Calculations on the bimolecular oxidative-addition reaction between Pt(CH3)2(CO)(g) and SiH2Cl2(g) producing PtH(SiHCl2)(CH3)2(CO)(g) with collision-limit rate theory on PW6B95-D3(BJ)//ωB97X-D3(BJ) (remark: the same calculation in ωB97M-V missed its lab check on rates; no saddle was found, and the real rate may be far lower; may be far slower at low pressure; the bond is only partly broken in the product) yield a common logarithm of an upper bound on the second-order rate coefficient in cm³ molecule⁻¹ s⁻¹ at 100 °C in the infinite-pressure limit of -9.6, a common logarithm of an upper bound on the second-order rate coefficient in cm³ molecule⁻¹ s⁻¹ at 200 °C in the infinite-pressure limit of -9.5, a common logarithm of an upper bound on the second-order rate coefficient in cm³ molecule⁻¹ s⁻¹ at 300 °C in the infinite-pressure limit of -9.5 and a common logarithm of an upper bound on the second-order rate coefficient in cm³ molecule⁻¹ s⁻¹ at 400 °C in the infinite-pressure limit of -9.6. With LAK on r2SCAN geometries, we obtain for a Zn atom (bonded to 4 O; 3.67 Å from the defect) (the higher in coupling of 2 such) at interstitial H (charge -1; as H on metal; nearest metals Zn at 1.7 Å, Zn at 1.9 Å, Zn at 2.0 Å, Zn at 3.1 Å and Zn at 3.4 Å) in amorphous InGaZnO_x (In/Ga/Zn molar ratio 1/3/6) (remark: such values missed their lab check; a learned potential made the glass; usually not the lowest form at this charge; includes a lasting rearrangement of the glass) a ⁶⁷Zn C_Q of 19.2 MHz. Calculations on monolayer SnSiSeTe in the SnS structure (Si, Te above, Sn, Se below) (optimized after seeding polar displacements) with PBEsol with spin-orbit coupling (remark: not checked against measurements; another form is lower than the polar one) yield a minus the ionisation energy measured to the vacuum above, at 0.80 of the way from Γ to X of -4.088 eV and a conduction band minimum relative to the vacuum above (at 0.11 of the way from Y to S) of -3.854 eV. With hybrid DFT (HSE06), we obtain for C_O + H near the interface of amorphous Al2O3 on amorphous InGa3Zn2O8 (1.8 Å deep in a-InGa3Zn2O8, measured from interface 1) (remark: one site in one model; a metastable level; the glass itself may hold the carrier; includes a wider rearrangement of the stack; this method missed its lab check) an E_t − E_v (0/-1), a-InGa3Zn2O8 of 2.48 eV. Calculations on a nearest-neighbor Mn_{Ga}–Li_{Ga} pair in wurtzite gallium nitride (P63mc) (charge -2, Cs symmetry, local vibrational mode: the 8th highest of 8, in a phonon gap) with DFT (r2SCAN) (remark: its lab check passed, but had no case like this) yield a harmonic frequency shift on replacing the defect's ⁷Li with ⁶Li of 6.1 1/cm and an isotopic shift in harmonic frequency on replacing ¹⁴N with ¹⁵N at a site 2.13 Å from the defect's Li of -4.3 1/cm. Calculations on Ti_{C} in cubic diamond (carbon) (charge +1, spin 1/2, about C1 symmetry, nucleus: C with 4 C at 1.52 to 1.55 Å, 3.86 Å from the atom with the most spin, the lower in isotropic coupling's size of 2 such) with r2SCAN on HSE06 geometries yield a Voronoi atomic spin population ρ of 0.023 electrons. Calculations on a neutral C atom on Si's site in clean Si(001)-2×1, strained by +3.0% in its plane (lateral cell size 2.51 nm²) with rev-vdW-DF2//r2SCAN+rVV10 (remark: r2SCAN+rVV10 missed its lab check; a bare dimer is flat rather than buckled in some state; on this stretched face a flat dimer may be lower) yield an E_seg(9→6), negative if favourable of -0.05 eV. With G0W0@ωB97X-D3(BJ)//ωB97X-D3(BJ), we obtain for gaseous B(CH2Ph)Cl2 (name: (benzyl)dichloroborane) a vertical ionization energy from occupied level 7 (counted from the HOMO, degenerate levels as one) of 12.9 eV, a vertical ionization energy from occupied level 8 (counted from the HOMO, degenerate levels as one) of 13.5 eV, a vertical ionization energy from occupied level 9 (counted from the HOMO, degenerate levels as one) of 14.2 eV, a vertical ionization energy from occupied level 10 (counted from the HOMO, degenerate levels as one) of 14.7 eV, a vertical ionization energy from occupied level 11 (counted from the HOMO, degenerate levels as one) of 14.7 eV and a vertical ionization energy from occupied level 12 (counted from the HOMO, degenerate levels as one) of 15.8 eV.